Computed values

CoNiSi2 [Pmc21] by rev-vdW-DF2 (remark: doubtful: it includes the strain energy of another functional's geometry) → formation enthalpy -0.53 eV atom⁻¹
chromium tetraboride [Immm] by LDA (remark: doubtful: it includes the strain energy of another functional's geometry) → formation enthalpy -0.35 eV atom⁻¹
Sn2Ge2SeS2Te [Pm] by LDA → formation enthalpy -0.30 eV atom⁻¹
wurtzite cadmium selenide by PBEsol+D3(BJ) (remark: doubtful: it includes the strain energy of another functional's geometry) → formation enthalpy -0.47 eV atom⁻¹ [lab value: formation enthalpy = -136.1 kJ/mol (298 K)]
TaNbC2 [P-6m2] by RPBE (remark: doubtful: it includes the strain energy of another functional's geometry) → formation enthalpy -0.22 eV atom⁻¹
zirconium tetrabromide [P2/c] by rev-vdW-DF2 → formation enthalpy -1.68 eV atom⁻¹ [lab value: ZrBr4 (cubic, Pa-3): formation enthalpy = -759.8 kJ/mol (298 K)]
W2CrMoO12 [Imm2] by r2SCAN → formation enthalpy -1.97 eV atom⁻¹
Ga2AlInAsSb3 [Cm] by PBEsol → formation enthalpy -0.13 eV atom⁻¹